Calculated properties

Task: estimate the DFT-LDA result for MnNiP in Pnma.
Answer: mean density of states in a window of roughly ±0.4 eV centred on E_F 0.604 states/eV per atom, electron spin polarization in an energy window around E_F -37.04 % and largest atomic spin magnetic moment 2.556 μB

Q: What does r2SCAN+D3(BJ) give for a neutral S vacancy (site 2 of 8) in TaWMo2S8 in P3m1 (36-atom cell)?
A: The mean density of states in a window of roughly ±0.4 eV centred on E_F is 0.136 states/eV per atom.

Task: estimate the DFT (PBE) result for a neutral Pt vacancy in Pt2Sn3 in P6_3/mmc (30-atom host supercell) (remark: doubtful).
Answer: mean density of states in a window of roughly ±0.4 eV centred on E_F 0.307 states/eV per atom

Task: estimate the DFT-LDA result for N substituting for C (site 1 of 3) in Si3C in P3m1 (16.7% N).
Answer: mean density of states in a window of roughly ±0.4 eV centred on E_F 0.230 states/eV per atom